Calculated properties

crystal  case  method  remark  D_0 [eV]
reaction GaH₃(g) → GaH₂(g) + H(g)  -  CCSD(T)//ωB97X-D3(BJ)  not checked against measurements  3.44
reaction CrO₂Cl(NH₂)(g) → CrOCl(NH₂)(g) + O(g)  -  CCSD(T)//ωB97X-D3(BJ)  not checked against measurements; some of this molecule's thresholds have a large triples correction  4.99
gas-phase dissociation PhCN → Ph + CN  parent molecule: benzonitrile  ωB97M-V//ωB97X-D3(BJ)  not checked against measurements  6.02
the gas-phase dissociation VO(NH2)3 → V(NH2)3 + O  -  B2GP-PLYP-D3(BJ)//ωB97X-D3(BJ)  not checked against measurements  7.04
gas-phase dissociation Ru(allyl)2(CO)2 → Ru(allyl)(CO)2 + allyl  -  r2SCAN-D4//ωB97X-D3(BJ)  not checked against measurements  2.22
gas-phase dissociation Mo(NtBu)(NH2)2 → Mo(NtBu)(NH2) + NH2  -  B2GP-PLYP-D3(BJ)//ωB97X-D3(BJ)  not checked against measurements; a ground state's spin is unsure  3.64
the gas-phase dissociation FeF(CO)3 → Fe(CO)3 + F  -  r2SCAN-D4//ωB97X-D3(BJ)  not checked against measurements; a ground state's spin is unsure  4.19
reaction TiCl(OH)₃(g) → Ti(OH)₃(g) + Cl(g)  -  r2SCAN-D4//ωB97X-D3(BJ)  not checked against measurements  4.50
gas-phase dissociation TaEt → Ta + C2H5  -  r2SCAN-D4//ωB97X-D3(BJ)  not checked against measurements; an atom's spin-orbit lowering may be too small  2.31
gas-phase dissociation WF5(OSiMe3) → WF5 + OSiMe3  -  r2SCAN-D4//ωB97X-D3(BJ)  not checked against measurements  4.88
reaction VH₄(g) → VH₃(g) + H(g)  -  PBE0-D3(BJ)//ωB97X-D3(BJ)  not checked against measurements  1.56
gas-phase dissociation Sc(OMe)3 → Sc(OMe)2 + OCH3  -  ωB97M-V//ωB97X-D3(BJ)  not checked against measurements  4.84
vapor-phase SnO(OH)₂ splitting into neutral SnO(OH) and OH fragments  -  ωB97M-V//ωB97X-D3(BJ)  not checked against measurements  2.84
the gas-phase dissociation SiMe3(OAc) → SiMe2(OAc) + CH3  -  ωB97M-V//ωB97X-D3(BJ)  not checked against measurements  3.96
gas-phase dissociation Hf(NMe2)(OH) → Hf(OH) + NMe2  -  PBE0-D3(BJ)//ωB97X-D3(BJ)  not checked against measurements  3.81
the gas-phase dissociation AlMeCl → AlMe + Cl  -  ωB97M-V//ωB97X-D3(BJ)  not checked against measurements  3.51